DFT results

1. EuFeCoP₂ (space group I4̄m2): DFT (r2SCAN) formation energy per atom -0.9 eV atom⁻¹
2. Pb₂BiInS₅ (space group Cmc2₁): GAM (remark: doubtful: it relaxed to a cell whose proportions differ from the given one's by over 8%) formation energy per atom -0.4 eV atom⁻¹
3. NaGaSe₂ (space group R3̄m): DFT (PBEsol) formation energy per atom -0.7 eV atom⁻¹
4. Ba2La4S5O3 (space group Cm): MACE-MPA-0+D3(BJ) (machine-learned potential) formation energy per atom -2.6 eV atom⁻¹
5. Fe₃RuPt₈ (space group C2/m): SevenNet-l3i5 (machine-learned potential) (remark: not the ground state; doubtful: it relaxed to a cell whose proportions differ from the given one's by over 8%) formation energy per atom -0.1 eV atom⁻¹
6. YTiRu2 (space group P4/mmm): r2SCAN+D3(BJ) formation energy per atom -0.5 eV atom⁻¹
7. LaAuTe (space group P4/nmm): WC (remark: doubtful: it includes the strain energy of another functional's geometry) formation energy per atom -1.1 eV atom⁻¹
8. MgHfIrIn (space group F4̄3m): SCAN formation energy per atom -0.5 eV atom⁻¹
9. Nb₄VCrMn₆ (space group I4/mmm): MACE-MPA-0 (machine-learned potential) formation energy per atom -0.1 eV atom⁻¹
10. La₃Zn₂Ge (space group Cmmm): DFT (PBEsol) formation energy per atom -0.4 eV atom⁻¹
11. Ti2TaGe (space group Fm-3m): MS-B86bl formation energy per atom -0.3 eV atom⁻¹
12. Cs₃Ag₃P₂ (space group R3̄m): BLYP (remark: doubtful: it includes the strain energy of another functional's geometry) formation energy per atom -0.4 eV atom⁻¹
13. Mg₂CdZnTe₄ (space group Pmm2): WC (remark: doubtful: it includes the strain energy of another functional's geometry) formation energy per atom -0.6 eV atom⁻¹
14. BeCu2Br4 (space group I-42m): SCAN (remark: doubtful: it includes the strain energy of another functional's geometry) formation energy per atom -0.8 eV atom⁻¹
15. Sc₂InAlN₄ (space group Pm): SevenNet-l3i5 (machine-learned potential) formation energy per atom -1.1 eV atom⁻¹
16. HfRuNiZn (space group Pmmm): DFT (LDA) formation energy per atom -0.5 eV atom⁻¹
17. InGa₂AlSb₄ (space group Amm2): PET-OMat-S (machine-learned potential) formation energy per atom -0.1 eV atom⁻¹
18. Ta₄AlGe (space group I422): SCAN+rVV10 formation energy per atom -0.3 eV atom⁻¹
19. Y₂IrSi₂ (space group P4/mbm): PET-OMAD-S (machine-learned potential) formation energy per atom -1.0 eV atom⁻¹
20. Tl₃BiS₄ (space group I4/mmm): DFT (r2SCAN) formation energy per atom -0.3 eV atom⁻¹
21. CsK₂Bi (space group Fm3̄m): hybrid DFT (HSE06) (remark: doubtful: it includes the strain energy of another functional's geometry) formation energy per atom -0.4 eV atom⁻¹
22. Rb2AgZrOF5 (space group I4mm): DFT (LDA) formation energy per atom -2.9 eV atom⁻¹
23. SiO₂ (silicon dioxide) (space group P1): N12 (remark: doubtful: it includes the strain energy of another functional's geometry) formation energy per atom -2.9 eV atom⁻¹ [experimental value: SiO2 (phase not stated): formation enthalpy = -910.7 kJ/mol (298 K)]
24. Y5Ag (space group P4/mmm): DFT (LDA) formation energy per atom -0.1 eV atom⁻¹
25. TiNb₂Sn (space group Ama2): revTPSS (remark: doubtful: it includes the strain energy of another functional's geometry) formation energy per atom -0.3 eV atom⁻¹
26. TaAlCo₄ (space group F4̄3m): RPA@PBEsol (remark: doubtful: it includes the strain energy of another functional's geometry) formation energy per atom -0.2 eV atom⁻¹
27. Zr₂GeTiO₈ (space group I4̄): N12 formation energy per atom -2.9 eV atom⁻¹
28. ZrPt₇ (space group Fm3̄m): hybrid DFT (HSE06) formation energy per atom -0.6 eV atom⁻¹
29. K₃TeO₄Cl (space group P4̄3m): DFT (PBEsol) formation energy per atom -1.6 eV atom⁻¹
30. InGaTe3 (space group Cmc21): PBEsol+D3(BJ) (remark: doubtful: it includes the strain energy of another functional's geometry) formation energy per atom -0.2 eV atom⁻¹
31. CdHgZn2Se4 (space group P-42m): PET-OMAD-S (machine-learned potential) formation energy per atom -0.5 eV atom⁻¹
32. TiMo₂Al (space group Ama2): DFT (PBEsol) formation energy per atom -0.3 eV atom⁻¹